Calculated properties

MoS2, two-dimensional (2D) nanosheet
functional: DFT-LDA
ionization energy: 6.04 eV

TaWMo2As2P2 (space group Pmm2), 2 + 2 superlattice
functional: r2SCAN meta-GGA
formation energy: -0.47 eV per atom

Au4Pt (space group #166)
functional: EAM (force field)
volume: 16.6 Å³ per atom

Nb3Hg (space group Pm-3n)
functional: DFT (PBEsol)
density of states within about 0.4 eV of the Fermi level: 1.278 states/eV per atom